DFT (r2SCAN) predicts that RaSrZrSnO6 (F-43m) has a mean Bader effective charge QB of Ra of 1.61 e, a mean Bader effective charge QB of Sr of 1.65 e, a mean Bader effective charge QB of Zr of 2.64 e, a mean Bader effective charge QB of Sn of 2.56 e and a mean Bader effective charge QB of O of -1.41 e. DFT (r2SCAN) gives Mg2In9Sn (P4/mmm) a mean Bader effective charge QB of Mg of 1.42 e, a mean Bader effective charge QB of In of -0.30 e and a mean Bader effective charge QB of Sn of -0.12 e. DFT (r2SCAN) predicts that TaWMn4 (F-43m) has a mean Bader effective charge QB of Ta of 0.94 e, a mean Bader effective charge QB of W of -0.14 e and a mean Bader effective charge QB of Mn of -0.20 e. DFT (r2SCAN) gives KBeP (Pnma) a mean Bader effective charge QB of K of 0.79 e, a mean Bader effective charge QB of Be of 1.60 e and a mean Bader effective charge QB of P of -2.39 e.